DFT results

Calculations on Cu4BaAs2 (space group R-3m) (ε_biax = +1.6% in the (0001) plane) with r2SCAN-L yield a density of states within about 0.2 eV of the Fermi level of 0.198 states/eV per atom. Calculations on Heusler InFeCo2 with PBEsol yield a density of states within about 0.2 eV of the Fermi level of 0.343 states/eV per atom, a mean Fermi velocity of 5.547 10⁵ m/s, a spin polarisation near the Fermi level of 23.12 %, a shear modulus (Hill average) of 68.35 GPa, a Young's modulus (Hill average) of 182.6 GPa and an elastic constant C11 of 237.3 GPa. With optPBE-vdW, we obtain for Mn2Pd3Ni5 (space group P4/mmm) a density of states within about 0.2 eV of the Fermi level of 1.340 states/eV per atom, a spin polarisation near the Fermi level of -11.19 % and a largest spin moment on one atom of 3.231 μB. Calculations on Cu2Al2Rh (space group P4/m) with mBEEF (remark: doubtful: it relaxed to a cell whose proportions differ from the given one's by over 8%) yield a density of states within about 0.2 eV of the Fermi level of 0.291 states/eV per atom. Calculations on Ti5Te4 (space group I4/m) (+1.6% biaxial strain in the (100) plane, other dimensions held) with r2SCAN yield a density of states within about 0.2 eV of the Fermi level of 0.771 states/eV per atom, an energy relative to the unstrained cell of 4.083 meV/atom and a mean in-plane stress, positive in tension of 2.112 GPa. With AM05, we obtain for TaW2Pb (space group Ama2) a density of states within about 0.2 eV of the Fermi level of 0.492 states/eV per atom. With TASK, we obtain for SnPbSe3 (space group Amm2) (remark: doubtful: the cells may differ in a second way, such as a distortion that only some of them made, so their differences needn't come from the stated change) a density of states within about 0.2 eV of the Fermi level of 0.164 states/eV per atom. With r2SCAN, we obtain for In4CuNi2 (space group R-3m) (same cell size and shape as Ni2CuSn4) a density of states within about 0.2 eV of the Fermi level of 0.504 states/eV per atom, a shear modulus (Hill average) of 24.51 GPa, a Young's modulus (Hill average) of 67.43 GPa, an elastic constant C11 of 116.9 GPa, an elastic constant C12 of 78.10 GPa and an elastic constant C13 of 78.45 GPa. Calculations on NbMo3CN2 (space group Imm2) with MS-B86bl yield a density of states within about 0.2 eV of the Fermi level of 0.470 states/eV per atom. With BEEF-vdW, we obtain for MnZrGe (space group I4/mmm) (uniaxial [001] strain of +1.5%) a density of states within about 0.2 eV of the Fermi level of 0.733 states/eV per atom, a spin polarisation near the Fermi level of 1.77 %, a largest spin moment on one atom of 2.254 μB, an energy relative to the unstrained cell of 2.137 meV/atom and a uniaxial stress, positive in tension of 2.714 GPa. With r2SCAN, we obtain for CoAu5Ga2Bi2 (space group P3m1) a density of states within about 0.2 eV of the Fermi level of 0.439 states/eV per atom. With r2SCAN, we obtain for CuYO3 (space group R-3c) (ε_biax = -0.8% in the (0001) plane) a density of states within about 0.2 eV of the Fermi level of 0.216 states/eV per atom, an energy relative to the unstrained cell of 1.505 meV/atom and a mean in-plane stress, positive in tension of -2.895 GPa.